DFT results

## an O vacancy with added N near the interface of amorphous Al2O3 on amorphous InGaZn4O7, 2.2 Å into the amorphous InGaZn4O7 from interface 1
r2SCAN results
remark: one site in one model; a metastable level in HSE06; the glass itself may hold the carrier; the defect moves or rebonds away from this site; includes a wider rearrangement of the stack; the same calculation in HSE06 missed its lab check
(+4/+3) charge transition level above the VBM of amorphous InGaZn4O7: 0.51 eV